free-standing (101) slab of tetragonal (P42/nmc) ZrO$_{2}$ with 6 cation layers, indexed on a 3.6 × 3.6 × 5.2 Å cell, with 2 H2O taken up on each face, doped with 1 Al for Zr and 1 interstitial H per 45 Å² cell, dopants in the outermost cation layer by r2SCAN on r2SCAN+rVV10 geometries (remark: not checked against measurements; sensitive to the arrangement of H) → ΔE$_{vac}$(doped) − ΔE$_{vac}$(undoped) with ΔE$_{vac}$ taken as dopant-side face minus far face 0.29 eV